Simulation summary

crystal  space group  case  theory  remark  result
PdNiGaAs(010) surface  Pmn2₁, orthorhombic  film 11.3 angstroms in thickness  r2SCAN+rVV10  -  density of electronic states g(E) within roughly 0.2 eV on either side of the Fermi level 0.455 states/eV per atom
W₂Co₂BAs(100) surface  Pmn2₁, orthorhombic  film 5.1 angstroms in thickness  DFT (LDA)  -  density of electronic states g(E) within roughly 0.2 eV on either side of the Fermi level 0.897 states/eV per atom
B2 MgLa(110) surface  Pm3̄m, cubic  film 16.8 angstroms in thickness  DFT-PBE  -  density of electronic states g(E) within roughly 0.2 eV on either side of the Fermi level 1.111 states/eV per atom
rock-salt lanthanum antimonide  Fm3̄m, cubic  -  DFT-PBE  doubtful  density of electronic states g(E) within roughly 0.2 eV on either side of the Fermi level 0.134 states/eV per atom
FeB-type titanium monosilicide(001) surface  Pnma, orthorhombic  film 7.4 angstroms in thickness  DFT (LDA)  -  density of electronic states g(E) within roughly 0.2 eV on either side of the Fermi level 1.026 states/eV per atom
ordered Si₁.₅Ge₀.₅C(100) surface  I4̄m2, tetragonal  film 6.5 angstroms in thickness  DFT-PBEsol  -  density of electronic states g(E) within roughly 0.2 eV on either side of the Fermi level 0.204 states/eV per atom
metallic lead  -  (001) surface slab, approx. thickness 7 Å, Sb instead of the outermost Pb  BLYP  -  density of electronic states g(E) within roughly 0.2 eV on either side of the Fermi level 0.704 states/eV per atom
LaHg2  P6/mmm  -  r2SCAN+D4  -  density of electronic states g(E) within roughly 0.2 eV on either side of the Fermi level 0.654 states/eV per atom; Fermi-surface average of v_F 5.806 10⁵ m/s